Computed values

| Formula | System | Method | Remark | Result |
|---|---|---|---|---|
| isolated neutral Na–Si atom pair | lowest electronic state found, relative to the separated-atom limit | scalar-relativistic Hartree-Fock | not checked against measurements | interaction energy ΔE_int at 0.1 Å 11461.1 eV; interaction energy ΔE_int at 0.125 Å 8052.1 eV; interaction energy ΔE_int at 0.15 Å 5952.4 eV; interaction energy ΔE_int at 0.2 Å 3542.3 eV; interaction energy ΔE_int at 0.25 Å 2239.8 eV; interaction energy ΔE_int at 0.3 Å 1483.4 eV |
| isolated neutral Ga–Ru atom pair | lowest electronic state found, relative to the separated-atom limit | scalar-relativistic CCSD(T) | not checked against measurements; less sure, as one determinant describes the pair poorly | interaction energy ΔE_int at 1.2 Å 57.67 eV |
| isolated neutral P–W atom pair | lowest electronic state found, relative to the separated-atom limit | scalar-relativistic r²SCAN | not checked against measurements | interaction energy ΔE_int at 0.25 Å 10303.6 eV; interaction energy ΔE_int at 0.3 Å 6556.9 eV; interaction energy ΔE_int at 0.35 Å 4387.9 eV; interaction energy ΔE_int at 0.4 Å 3048.0 eV; interaction energy ΔE_int at 0.45 Å 2161.9 eV; interaction energy ΔE_int at 0.5 Å 1553.7 eV |
| isolated neutral B–Nb atom pair | lowest electronic state found, relative to the separated-atom limit | scalar-relativistic r²SCAN | not checked against measurements | interaction energy ΔE_int at 0.125 Å 9543.7 eV; interaction energy ΔE_int at 0.15 Å 6891.2 eV; interaction energy ΔE_int at 0.2 Å 4022.4 eV; interaction energy ΔE_int at 0.25 Å 2611.8 eV; interaction energy ΔE_int at 0.3 Å 1767.0 eV; interaction energy ΔE_int at 0.35 Å 1215.9 eV |
| an isolated pair of neutral P and Tl atoms | lowest electronic state found, relative to the separate atoms | scalar-relativistic Hartree-Fock | not checked against measurements; lacks spin-orbit coupling, which matters here | interaction energy ΔE_int at 1.6 Å 12.51 eV; interaction energy ΔE_int at 1.8 Å 5.697 eV; interaction energy ΔE_int at 2 Å 2.150 eV; interaction energy ΔE_int at 2.2 Å 0.604 eV; interaction energy ΔE_int at 2.4 Å -0.259 eV |
| isolated neutral H–Ti atom pair | lowest electronic state found, relative to the separated-atom limit | scalar-relativistic MP2 | not checked against measurements | interaction energy ΔE_int at 0.6 Å 38.62 eV; interaction energy ΔE_int at 0.7 Å 22.89 eV; interaction energy ΔE_int at 0.8 Å 13.92 eV; interaction energy ΔE_int at 0.9 Å 8.418 eV; interaction energy ΔE_int at 1 Å 4.868 eV; interaction energy ΔE_int at 1.1 Å 2.632 eV |
| isolated neutral Ge–Cs atom pair | lowest electronic state found, relative to the separated-atom limit | scalar-relativistic ωB97M-V | not checked against measurements | interaction energy ΔE_int at 1.3 Å 64.65 eV; interaction energy ΔE_int at 1.4 Å 44.84 eV; interaction energy ΔE_int at 1.5 Å 31.07 eV; interaction energy ΔE_int at 1.6 Å 21.48 eV; interaction energy ΔE_int at 1.8 Å 10.14 eV; interaction energy ΔE_int at 2 Å 4.592 eV |
| isolated neutral Ne–Cu atom pair | lowest electronic state found, relative to the separated-atom limit | scalar-relativistic CCSD(T) | not checked against measurements; less sure, as one determinant describes the pair poorly | interaction energy ΔE_int at 1.4 Å 6.128 eV |
| an isolated pair of neutral As and Bi atoms | lowest electronic state found, relative to the separate atoms | scalar-relativistic LDA | not checked against measurements | interaction energy ΔE_int at 0.8 Å 613.4 eV; interaction energy ΔE_int at 0.9 Å 375.6 eV; interaction energy ΔE_int at 1 Å 232.7 eV |
| isolated neutral Ne–Tl atom pair | lowest electronic state found, relative to the separated-atom limit | scalar-relativistic PBE0 | not checked against measurements; lacks spin-orbit coupling, which matters here | interaction energy ΔE_int at 2.6 Å 0.175 eV; interaction energy ΔE_int at 2.8 Å 0.074 eV; interaction energy ΔE_int at 3 Å 0.027 eV |
| isolated neutral K–Fe atom pair | lowest electronic state found, relative to the separated-atom limit | scalar-relativistic ωB97M-V | not checked against measurements | interaction energy ΔE_int at 0.5 Å 952.5 eV; interaction energy ΔE_int at 0.6 Å 530.6 eV; interaction energy ΔE_int at 0.7 Å 289.4 eV; interaction energy ΔE_int at 0.8 Å 167.4 eV; interaction energy ΔE_int at 0.9 Å 103.7 eV; interaction energy ΔE_int at 1 Å 67.33 eV |
| isolated neutral Cl–As atom pair | lowest electronic state found, relative to the separated-atom limit | scalar-relativistic LDA | not checked against measurements | interaction energy ΔE_int at 0.2 Å 10461.1 eV; interaction energy ΔE_int at 0.25 Å 6427.4 eV; interaction energy ΔE_int at 0.3 Å 4152.7 eV; interaction energy ΔE_int at 0.35 Å 2823.6 eV; interaction energy ΔE_int at 0.4 Å 2011.5 eV; interaction energy ΔE_int at 0.45 Å 1482.7 eV |
| an isolated pair of neutral Kr and Sr atoms | lowest electronic state found, relative to the separate atoms | scalar-relativistic LDA | not checked against measurements | interaction energy ΔE_int at 2.2 Å 2.972 eV; interaction energy ΔE_int at 2.4 Å 1.453 eV; interaction energy ΔE_int at 2.6 Å 0.719 eV; interaction energy ΔE_int at 2.8 Å 0.364 eV; interaction energy ΔE_int at 3 Å 0.183 eV; interaction energy ΔE_int at 3.25 Å 0.067 eV |
| isolated neutral Ca–Zn atom pair | lowest electronic state found, relative to the separated-atom limit | scalar-relativistic CCSD(T) | not checked against measurements | interaction energy ΔE_int at 0.2 Å 11116.9 eV; interaction energy ΔE_int at 0.25 Å 6787.5 eV; interaction energy ΔE_int at 0.35 Å 2963.5 eV; interaction energy ΔE_int at 0.4 Å 2107.7 eV; interaction energy ΔE_int at 0.45 Å 1546.8 eV; interaction energy ΔE_int at 0.5 Å 1119.1 eV |
| isolated neutral Na–Al atom pair | lowest electronic state found, relative to the separated-atom limit | scalar-relativistic MP2 | not checked against measurements | interaction energy ΔE_int at 0.8 Å 93.74 eV; interaction energy ΔE_int at 0.9 Å 57.43 eV; interaction energy ΔE_int at 1 Å 36.66 eV; interaction energy ΔE_int at 1.1 Å 24.47 eV; interaction energy ΔE_int at 1.2 Å 17.07 eV; interaction energy ΔE_int at 1.3 Å 12.38 eV |
| isolated neutral S–Cr atom pair | lowest electronic state found, relative to the separated-atom limit | scalar-relativistic MP2 | not checked against measurements | interaction energy ΔE_int at 1.1 Å 39.58 eV; interaction energy ΔE_int at 1.2 Å 24.85 eV; interaction energy ΔE_int at 1.3 Å 14.62 eV; interaction energy ΔE_int at 1.4 Å 8.225 eV; interaction energy ΔE_int at 1.5 Å 3.871 eV; interaction energy ΔE_int at 1.6 Å 1.117 eV |
| an isolated pair of neutral Te and Xe atoms | lowest electronic state found, relative to the separate atoms | scalar-relativistic ωB97M-V | not checked against measurements | interaction energy ΔE_int at 3.75 Å -0.018 eV |
| an isolated pair of neutral Na and Sn atoms | lowest electronic state found, relative to the separate atoms | scalar-relativistic r²SCAN | not checked against measurements; the basis may hold a barely bound electron too tightly | interaction energy ΔE_int at 0.2 Å 9926.7 eV |
| isolated neutral B–Xe atom pair | lowest electronic state found, relative to the separated-atom limit | scalar-relativistic r²SCAN | not checked against measurements | interaction energy ΔE_int at 2.8 Å 0.007 eV; interaction energy ΔE_int at 3 Å -0.028 eV |
| isolated neutral C–Sn atom pair | lowest electronic state found, relative to the separated-atom limit | scalar-relativistic r²SCAN | not checked against measurements | interaction energy ΔE_int at 0.45 Å 862.8 eV; interaction energy ΔE_int at 0.5 Å 643.8 eV; interaction energy ΔE_int at 0.6 Å 362.1 eV; interaction energy ΔE_int at 0.7 Å 209.7 eV; interaction energy ΔE_int at 0.8 Å 126.0 eV; interaction energy ΔE_int at 0.9 Å 78.05 eV |
| isolated neutral In–Ba atom pair | lowest electronic state found, relative to the separated-atom limit | scalar-relativistic r²SCAN | not checked against measurements | interaction energy ΔE_int at 0.8 Å 755.0 eV; interaction energy ΔE_int at 0.9 Å 478.0 eV; interaction energy ΔE_int at 1 Å 304.2 eV; interaction energy ΔE_int at 1.1 Å 197.8 eV; interaction energy ΔE_int at 1.2 Å 132.2 eV; interaction energy ΔE_int at 1.3 Å 90.55 eV |
| isolated neutral Ne–Zr atom pair | lowest electronic state found, relative to the separated-atom limit | scalar-relativistic LDA | not checked against measurements | interaction energy ΔE_int at 0.5 Å 823.6 eV; interaction energy ΔE_int at 0.6 Å 467.6 eV; interaction energy ΔE_int at 0.7 Å 267.5 eV; interaction energy ΔE_int at 0.8 Å 159.2 eV; interaction energy ΔE_int at 0.9 Å 99.44 eV; interaction energy ΔE_int at 1 Å 64.38 eV |
| isolated neutral Zr–Nb atom pair | lowest electronic state found, relative to the separated-atom limit | scalar-relativistic MP2 | not checked against measurements | interaction energy ΔE_int at 1 Å 189.3 eV; interaction energy ΔE_int at 1.1 Å 115.8 eV; interaction energy ΔE_int at 1.2 Å 70.37 eV; interaction energy ΔE_int at 1.3 Å 41.17 eV; interaction energy ΔE_int at 1.4 Å 22.52 eV |
| an isolated pair of neutral Cr and Fe atoms | lowest electronic state found, relative to the separate atoms | scalar-relativistic ωB97M-V | not checked against measurements | interaction energy ΔE_int at 1.1 Å 30.04 eV; interaction energy ΔE_int at 1.2 Å 16.34 eV; interaction energy ΔE_int at 1.3 Å 8.954 eV; interaction energy ΔE_int at 1.4 Å 5.258 eV; interaction energy ΔE_int at 1.5 Å 3.585 eV; interaction energy ΔE_int at 1.6 Å 2.746 eV |